Calculated properties

DFT (r2SCAN) predicts that the (110) surface of Y4ScSe4 (I4/m) (12.3 Å film) has a calculated band gap of 0.00 eV.

PET-MAD-S 1.6+D3(BJ) (machine-learned potential) gives Hf₃Ti₂S₁₀ (C2/m) a lowest zone-center optical phonon frequency (negative if imaginary) of 42.72 cm⁻¹.

DFT (PBEsol) gives a neutral Sc-on-Ga antisite (next to 8 Ga and 4 Hf) in ScHfGa6 (P4/mmm) (32-atom cell) an electronic density of states near the Fermi level (within about 0.4 eV) of 0.381 states/eV per atom.

DFT (LDA) gives AuAsO₃ (100) (C2/m) (7.3 Å thick layer) a work function Φ of 5.95 eV.